bare Al(111), ordered monolayer of the thiol C8H18S (R-SH → RS* + ½ H2, R = octyl), 4.84 molecules per nm², 1 per cell by rev-vdW-DF2 (remark: this kind of calculation missed its lab check) -> ML thickness (top atom of uncoated substrate to top atom of film, leaving out H) 10.8 Å
bare Ag(111) surface, ordered monolayer of the phosphonic acid C12H24F3O3P (R-PO(OH)2 → RPO3H* + ½ H2, R = 12,12,12-trifluorododecyl), coverage 3.47 molecules nm⁻², 1 per surface cell by rev-vdW-DF2 (remark: this kind of calculation missed its lab check) -> ML thickness (top atom of uncoated substrate to top atom of film, leaving out H) 13.9 Å